Computed values

BaLa3, (11-20) film, about 11 Å thick, with Ca for the outermost Ba
functional: HSE06
work function: 2.89 eV

K2MnI2Cl4 (I4/mmm)
functional: LDA
net magnetization: 0.33 μB/atom

Rb4AuICl2 (P2/m), neutral I vacancy, 32-atom cell
functional: r2SCAN
mean radial displacement of the defect's first coordination shell (positive outward): -0.071 Å
maximum host-atom displacement: 0.079 Å

Al$_{9}$Ni$_{4}$Pt$_{2}$ (R3)
functional: HSE06
theoretical VBM–CBM gap: 0.00 eV

SrCO3 (Ama2), (110) surface, 8.0 Å film
functional: LDA
VBM depth below vacuum: 5.41 eV

LuAlO3 (Pnma), (001) surface, 5.1 Å film
functional: PET-OMat-S (machine-learned potential)
surface formation energy: 1.36 J m-2

Ga$_{2}$In$_{3}$N$_{5}$ (R3m), S$_\text{N}$ (site 3 of 5), 20% S
functional: OFR2
remark: doubtful
net μ$_{spin}$ per cell: 0.300 Bohr magnetons
maximum site-projected spin moment: 0.069 Bohr magnetons

copper zinc silicon selenide (Pmn2$_{1}$), Ge$_\text{Cu}$, 1 in 8
functional: LDA
remark: doubtful: it includes the strain energy of another functional's geometry
substitution energy E$_{sub}$: 2.16 eV

BrCuI$_{2}$ (P2$_{1}$/m)
functional: PBEsol
CBM effective mass: 1.83 m0

TaV$_{2}$W$_{3}$ (P4/mmm), Re$_\text{W}$ (next to 8 V and 6 W), 1 in 12
functional: r2SCAN
substitution energy E$_{sub}$: -0.84 eV

Ta6RhNi (Pm-3)
functional: PBEsol
bulk elastic modulus: 230 GPa

Sc3ZrGa12 (P4/mmm), Nb substituting for Sc (site 2 of 2), 1 in 6
functional: r2SCAN
N(E) within ~0.4 eV of E$_{F}$: 0.363 states/eV per atom

LiNaTe$_{2}$Zn (P3m1)
functional: PET-MAD-S 1.6+D3(BJ) (machine-learned potential)
isotropic shear modulus μ (Hill approximation): 18.24 GPa
polycrystalline Young's modulus (Hill): 45.50 GPa
Poisson's ratio ν$_{H}$ in the Hill approximation: 0.247
aggregate compressional wave velocity V$_{P}$: 3.423 km s⁻¹
v$_{t}$ (polycrystal): 1.984 km s⁻¹
Debye temperature Θ$_{D}$ from the average sound velocity: 223.8 K

Si$_{2}$Sn$_{3}$ (Cm), neutral V$_\text{Sn}$ (site 5 of 6), 30-atom cell
functional: r2SCAN
N(E) within ~0.4 eV of E$_{F}$: 0.231 states/eV per atom

MgNi$_{3}$ (P6$_{3}$/mmc)
functional: PBEsol
N(E) within ~0.2 eV of E$_{F}$: 0.997 states/eV per atom
spin polarization near E$_{F}$: -54.72 %
maximum site-projected spin moment: 0.390 Bohr magnetons
magnetocrystalline anisotropy energy (MAE, easy axis positive): -0.037 meV/atom
magnetocrystalline anisotropy energy density (positive for an easy axis): -0.499 MJ/m³
orbital magnetic moment of the most magnetic element: 0.031 Bohr magnetons

As$_{2}$SSe$_{2}$ (R$\bar{3}$m), 2D form, 1 layer
functional: HSEsol
theoretical VBM–CBM gap: 1.24 eV
measured: bulk As2SSe2 (amorphous): optical gap 1.94 eV

CoFeLa$_{2}$N$_{2}$Sn$_{2}$ (P$\bar{4}$m2)
functional: MACE-MPA-0 (machine-learned potential)
energy of mixing ΔE$_{mix}$ (reference states: LaCoSnN and LaFeSnN, both in space group P4/nmm): 18.79 meV/atom

PdTa$_{2}$Te$_{6}$ (C2/m)
functional: HSE12s
N(E) within ~0.4 eV of E$_{F}$: 0.191 states/eV per atom

NiTa$_{8}$ (I4/mmm)
functional: EAM (force field)
bulk elastic modulus: 170 GPa

Ba$_{5}$La$_{3}$S$_{8}$ (R$\bar{3}$m)
functional: HSEsol
N(E) within ~0.4 eV of E$_{F}$: 0.267 states/eV per atom

MnPt2Se6 (C2/m), sheet, 2 layers
functional: HSE06
net magnetization: 0.33 μB/atom

Nb$_{2}$Rh$_{10}$ScZr$_{11}$ (Cm)
functional: SG4
N(E) within ~0.4 eV of E$_{F}$: 0.761 states/eV per atom

Hf$_{3}$S$_{10}$TaZr (P3m1)
functional: HSE06+D3(BJ)
N(E) within ~0.4 eV of E$_{F}$: 0.164 states/eV per atom

GeHf$_{3}$SiTa (Aem2)
functional: r2SCAN
bulk elastic modulus: 162 GPa